Computed values

At the PBEsol ΔSCF on r2SCAN+rVV10 geometries level, a surface Hf atom (bonded to 7 O, and to F of the adsorbate; 1.6 Å below the adsorbate-free surface's top heavy atom) beside intact adsorbed SiF2 on OH-terminated amorphous HfO₂ (6.7 OH nm⁻²) (adsorbate coverage of 0.84 per nm²) (remark: its lab check passed, but had no case like this; one small patch, and a learned potential made the glass; its calibration, in a metal, may not carry over; less sure for a transition metal in a compound) shows a binding energy E_b of the hafnium 4f7/2 level with respect to the vacuum level of the surface without adsorbates (calibrated to one measured line) of 21.11 eV.